First-principles data

Q: What does r2SCAN give for Zr2WNi (P4/mmm)?
A: The principal EFG component V_zz at the Ni site is -3.04 ×10²¹ V/m², the EFG asymmetry parameter η at the Ni site is 0.00, the magnitude of C_Q(Ni) is 11.9 MHz and the highest-frequency Ni NQR line is 5.96 MHz.

Task: estimate the r2SCAN result for hexagonal V4InC3 (vanadium indium carbide) (P63/mmc, hexagonal).
Answer: principal EFG component V_zz at the In site -18.3 ×10²¹ V/m², EFG asymmetry parameter η at the In site 0.00, magnitude of C_Q(In) 342 MHz and highest-frequency In NQR line 57.0 MHz

Task: estimate the r2SCAN result for CrFe5Rh6 (Immm).
Answer: principal EFG component V_zz at the Cr site -0.89 ×10²¹ V/m², EFG asymmetry parameter η at the Cr site 0.52, magnitude of C_Q(Cr) 3.23 MHz and highest-frequency Cr NQR line 1.68 MHz

Q: What does r2SCAN give for tetragonal Hf3ZrAg2 intermetallic (P4mm, tetragonal)?
A: The principal EFG component V_zz at the Zr site is -0.47 ×10²¹ V/m², the EFG asymmetry parameter η at the Zr site is 0.00, the magnitude of C_Q(Zr) is 2.01 MHz and the highest-frequency Zr NQR line is 0.604 MHz.

Q: What does r2SCAN+rVV10 give for triclinic C14H9IN2 (P-1, triclinic)?
A: The principal EFG component V_zz at the I site is 107 ×10²¹ V/m², the EFG asymmetry parameter η at the I site is 0.03, the magnitude of C_Q(I) is 1784 MHz and the highest-frequency I NQR line is 535 MHz.

Q: What does r2SCAN+rVV10 give for NaSnBrCl2 (P21/m)?
A: The principal EFG component V_zz at the Br site is -4.94 ×10²¹ V/m², the EFG asymmetry parameter η at the Br site is 0.82, the magnitude of C_Q(Br) is 36.9 MHz and the highest-frequency Br NQR line is 20.4 MHz.

Q: What does r2SCAN give for orthorhombic La3Cu9In2 intermetallic (Immm, orthorhombic)?
A: The principal EFG component V_zz at the In site is 7.08 ×10²¹ V/m², the EFG asymmetry parameter η at the In site is 0.58, the magnitude of C_Q(In) is 132 MHz and the highest-frequency In NQR line is 21.4 MHz.

Q: What does r2SCAN give for cubic FrMgPO4·6H2O (F-43m, cubic)?
A: The principal EFG component V_zz at the Fr site is 0.00 ×10²¹ V/m², the principal EFG component V_zz at the Mg site is 0.00 ×10²¹ V/m², the principal EFG component V_zz at the H site is 2.95 ×10²¹ V/m², the EFG asymmetry parameter η at the H site is 0.15, the magnitude of C_Q(H) is 0.204 MHz and the highest-frequency H NQR line is 0.160 MHz.

Q: What does r2SCAN+rVV10 give for rhombohedral CdZnTeSe (R3m, rhombohedral)?
A: The principal EFG component V_zz at the Te site is 14.7 ×10²¹ V/m², the EFG asymmetry parameter η at the Te site is 0.00, the principal EFG component V_zz at the Se site is -5.04 ×10²¹ V/m² and the EFG asymmetry parameter η at the Se site is 0.00.

Task: estimate the r2SCAN result for orthorhombic CeNiIn4 intermetallic (Cmcm, orthorhombic).
Answer: principal EFG component V_zz at the Ni site -0.82 ×10²¹ V/m², EFG asymmetry parameter η at the Ni site 0.26, magnitude of C_Q(Ni) 3.23 MHz and highest-frequency Ni NQR line 1.63 MHz

Task: estimate the r2SCAN+rVV10 result for orthorhombic SrAs2 (strontium arsenide) (Pnma, orthorhombic).
Answer: principal EFG component V_zz at the Sr site -1.73 ×10²¹ V/m², EFG asymmetry parameter η at the Sr site 0.76, magnitude of C_Q(Sr) 12.8 MHz and highest-frequency Sr NQR line 2.03 MHz

Task: estimate the r2SCAN result for trigonal V4Ga2CN (P-3m1, trigonal).
Answer: principal EFG component V_zz at the Ga site -12.9 ×10²¹ V/m², EFG asymmetry parameter η at the Ga site 0.00, magnitude of C_Q(Ga) 53.4 MHz, highest-frequency Ga NQR line 26.7 MHz, principal EFG component V_zz at the C site 0.11 ×10²¹ V/m² and EFG asymmetry parameter η at the C site 0.00

Q: What does r2SCAN+rVV10 give for tetragonal SrBi3O4Cl3 (I4mm, tetragonal)?
A: The principal EFG component V_zz at the Sr site is -0.37 ×10²¹ V/m², the EFG asymmetry parameter η at the Sr site is 0.00, the magnitude of C_Q(Sr) is 2.72 MHz and the highest-frequency Sr NQR line is 0.454 MHz.

Task: estimate the r2SCAN result for Sc2Ru3Ga2 (C2/m).
Answer: principal EFG component V_zz at the Sc site 2.69 ×10²¹ V/m², EFG asymmetry parameter η at the Sc site 0.71, magnitude of C_Q(Sc) 14.3 MHz, highest-frequency Sc NQR line 2.90 MHz, principal EFG component V_zz at the Ga site -3.85 ×10²¹ V/m² and EFG asymmetry parameter η at the Ga site 0.10

Q: What does r2SCAN give for tetragonal CaLaSn6 intermetallic (P4/mmm, tetragonal)?
A: The principal EFG component V_zz at the Ca site is -0.02 ×10²¹ V/m², the principal EFG component V_zz at the La site is 0.75 ×10²¹ V/m², the EFG asymmetry parameter η at the La site is 0.00, the magnitude of C_Q(La) is 3.73 MHz and the highest-frequency La NQR line is 0.799 MHz.

Q: What does r2SCAN give for Bi2MgPtO6 (P21/c)?
A: The principal EFG component V_zz at the Bi site is -18.6 ×10²¹ V/m², the EFG asymmetry parameter η at the Bi site is 0.81, the magnitude of C_Q(Bi) is 190 MHz, the highest-frequency Bi NQR line is 29.9 MHz, the principal EFG component V_zz at the Mg site is -0.67 ×10²¹ V/m² and the EFG asymmetry parameter η at the Mg site is 0.90.

Q: What does r2SCAN+rVV10 give for monoclinic TaNb2S6 (tantalum niobium sulfide) (C2/m, monoclinic)?
A: The principal EFG component V_zz at the Ta site is -15.0 ×10²¹ V/m², the EFG asymmetry parameter η at the Ta site is 0.16, the magnitude of C_Q(Ta) is 1153 MHz, the highest-frequency Ta NQR line is 246 MHz, the principal EFG component V_zz at the Nb site is -6.21 ×10²¹ V/m² and the EFG asymmetry parameter η at the Nb site is 0.23.

Task: estimate the r2SCAN+U result for rhombohedral Pb3PuO6 (lead plutonium oxide) (R-3, rhombohedral).
Answer: principal EFG component V_zz at the Pb site -30.6 ×10²¹ V/m² and EFG asymmetry parameter η at the Pb site 0.27

Q: What does r2SCAN+rVV10 give for monoclinic C8H8O14P2Sn4 (P21/c, monoclinic)?
A: The principal EFG component V_zz at the P site is -2.86 ×10²¹ V/m² and the EFG asymmetry parameter η at the P site is 0.17.

Q: What does r2SCAN give for orthorhombic NiPd3Te2 (nickel palladium telluride) (Ibam, orthorhombic)?
A: The principal EFG component V_zz at the Ni site is 2.48 ×10²¹ V/m², the EFG asymmetry parameter η at the Ni site is 0.57, the magnitude of C_Q(Ni) is 9.73 MHz, the highest-frequency Ni NQR line is 5.13 MHz, the principal EFG component V_zz at the Te site is -7.50 ×10²¹ V/m² and the EFG asymmetry parameter η at the Te site is 0.01.

Task: estimate the r2SCAN result for tetragonal Y2GeWO8 (I-4, tetragonal).
Answer: principal EFG component V_zz at the Ge site 3.01 ×10²¹ V/m², EFG asymmetry parameter η at the Ge site 0.00, magnitude of C_Q(Ge) 14.3 MHz, highest-frequency Ge NQR line 2.38 MHz, principal EFG component V_zz at the W site 32.0 ×10²¹ V/m² and EFG asymmetry parameter η at the W site 0.00

Task: estimate the r2SCAN+U result for trigonal Tl3MgNi2F9 (thallium magnesium nickel fluoride) (P-3m1, trigonal).
Answer: principal EFG component V_zz at the Mg site 0.018 ×10²¹ V/m², EFG asymmetry parameter η at the Mg site 0.00, magnitude of C_Q(Mg) 0.088 MHz, highest-frequency Mg NQR line 0.026 MHz, principal EFG component V_zz at the Ni site 0.007 ×10²¹ V/m² and EFG asymmetry parameter η at the Ni site 0.00

Task: estimate the r2SCAN result for orthorhombic WCrP (tungsten chromium phosphide) (Pnma, orthorhombic).
Answer: principal EFG component V_zz at the W site -12.0 ×10²¹ V/m², EFG asymmetry parameter η at the W site 0.29, principal EFG component V_zz at the Cr site 2.46 ×10²¹ V/m², EFG asymmetry parameter η at the Cr site 0.11, magnitude of C_Q(Cr) 8.91 MHz and highest-frequency Cr NQR line 4.46 MHz

Task: estimate the r2SCAN result for monoclinic Rb2Ag(CO3)2 (C2/m, monoclinic).
Answer: principal EFG component V_zz at the C site 2.86 ×10²¹ V/m² and EFG asymmetry parameter η at the C site 0.42

Task: estimate the r2SCAN result for monoclinic Sr3Ta2O8 (strontium tantalum oxide) (C2/c, monoclinic).
Answer: principal EFG component V_zz at the Ta site 17.7 ×10²¹ V/m², EFG asymmetry parameter η at the Ta site 0.95, magnitude of C_Q(Ta) 1354 MHz and highest-frequency Ta NQR line 262 MHz

Q: What does r2SCAN give for rhombohedral Y2PSe (R-3m, rhombohedral)?
A: The principal EFG component V_zz at the Y site is 0.41 ×10²¹ V/m², the EFG asymmetry parameter η at the Y site is 0.00, the principal EFG component V_zz at the P site is 0.41 ×10²¹ V/m², the EFG asymmetry parameter η at the P site is 0.00, the principal EFG component V_zz at the Se site is 0.18 ×10²¹ V/m² and the EFG asymmetry parameter η at the Se site is 0.00.

Q: What does r2SCAN give for orthorhombic NiBiSb (nickel bismuth antimonide) (Pmn21, orthorhombic)?
A: The principal EFG component V_zz at the Ni site is 0.53 ×10²¹ V/m², the EFG asymmetry parameter η at the Ni site is 0.27, the magnitude of C_Q(Ni) is 2.06 MHz, the highest-frequency Ni NQR line is 1.04 MHz, the principal EFG component V_zz at the Bi site is 23.0 ×10²¹ V/m² and the EFG asymmetry parameter η at the Bi site is 0.35.

Q: What does r2SCAN give for orthorhombic CaCoNi intermetallic (Imma, orthorhombic)?
A: The principal EFG component V_zz at the Ca site is -0.61 ×10²¹ V/m², the EFG asymmetry parameter η at the Ca site is 0.84, the magnitude of C_Q(Ca) is 0.605 MHz, the highest-frequency Ca NQR line is 0.120 MHz, the principal EFG component V_zz at the Ni site is 3.28 ×10²¹ V/m² and the EFG asymmetry parameter η at the Ni site is 0.45.

Task: estimate the r2SCAN result for orthorhombic VCoNi2 intermetallic (Amm2, orthorhombic).
Answer: principal EFG component V_zz at the Co site 3.15 ×10²¹ V/m², EFG asymmetry parameter η at the Co site 0.47, magnitude of C_Q(Co) 32.0 MHz and highest-frequency Co NQR line 6.69 MHz

Q: What does r2SCAN give for monoclinic Na2Al(CO3)(PO4) (P21/m, monoclinic)?
A: The principal EFG component V_zz at the Na site is 1.22 ×10²¹ V/m², the EFG asymmetry parameter η at the Na site is 0.50, the magnitude of C_Q(Na) is 3.08 MHz, the highest-frequency Na NQR line is 1.60 MHz, the principal EFG component V_zz at the Al site is 0.60 ×10²¹ V/m² and the EFG asymmetry parameter η at the Al site is 0.82.

Task: estimate the r2SCAN result for monoclinic Ca2ScRuO6 (calcium scandium ruthenium oxide) (P21/c, monoclinic).
Answer: principal EFG component V_zz at the Ca site -2.23 ×10²¹ V/m², EFG asymmetry parameter η at the Ca site 0.09, magnitude of C_Q(Ca) 2.20 MHz, highest-frequency Ca NQR line 0.470 MHz, principal EFG component V_zz at the Sc site -0.63 ×10²¹ V/m² and EFG asymmetry parameter η at the Sc site 0.33

Q: What does r2SCAN give for Y3ZnS2 (Immm)?
A: The principal EFG component V_zz at the Zn site is 4.50 ×10²¹ V/m², the EFG asymmetry parameter η at the Zn site is 0.51, the magnitude of C_Q(Zn) is 13.3 MHz, the highest-frequency Zn NQR line is 3.80 MHz, the principal EFG component V_zz at the S site is -0.38 ×10²¹ V/m² and the EFG asymmetry parameter η at the S site is 0.89.